adlayer of atomic Cu on Al/Cu-terminated θ-CuAl2(101), supercell area of 1.41 nm² / optB88-vdW//rev-vdW-DF2 (remark: not checked against measurements; the surface itself rearranges; at best metastable in rev-vdW-DF2; lies above a mixture of thinner and denser layers in rev-vdW-DF2; may be far too high, as forms that rebuild the surface were set aside) / ΔEf per adsorbate at 14.9 nm^-2 vs. Cu(s), mean 0.17 eV / ΔEf per adsorbate at 21.3 nm^-2 vs. Cu(s), mean 0.10 eV
an adlayer of CHC on Al-terminated D023-ZrAl3(110), 1.47 nm² cell / r2SCAN+rVV10//rev-vdW-DF2 (remark: not checked against measurements; the surface itself rearranges; may be far too high, as forms that rebuild the surface were set aside) / adlayer formation energy per adsorbate at 12.2/nm², with gaseous CH4 and H2 as reference states 4.04 eV